compound; functional; remark; result
amorphous B61Si23Y16 oxide; r²SCAN+rVV10; a learned potential made the glass; "mean Born charge (B) 2.30 e; mean Born charge (O) -1.69 e; mean Born charge (Si) 3.29 e; mean Born charge (Y) 3.60 e"
amorphous Si71O10H19 (density 2.207 g/cm³); r²SCAN+rVV10; a learned potential made the glass; "harmonic heat capacity (100 K) 0.306 J/(g K); harmonic heat capacity (150 K) 0.478 J/(g K); harmonic heat capacity (200 K) 0.615 J/(g K); harmonic heat capacity (250 K) 0.717 J/(g K); harmonic heat capacity (300 K) 0.793 J/(g K); harmonic heat capacity (400 K) 0.892 J/(g K)"
amorphous Si30Ge19S37Te14; r2SCAN meta-GGA; a learned potential made the glass; static dielectric constant 10.215
amorphous La37Sc24Ti23Zr16 oxide; r²SCAN+rVV10; "a learned potential made the glass; this method failed its lab check; its conductivities tend to be low"; "Allen-Feldman thermal conductivity (100 K) 0.410 W/(m K); Allen-Feldman thermal conductivity (150 K) 0.584 W/(m K); Allen-Feldman thermal conductivity (200 K) 0.710 W/(m K); Allen-Feldman thermal conductivity (250 K) 0.798 W/(m K); Allen-Feldman thermal conductivity (400 K) 0.933 W/(m K); Allen-Feldman thermal conductivity (500 K) 0.974 W/(m K)"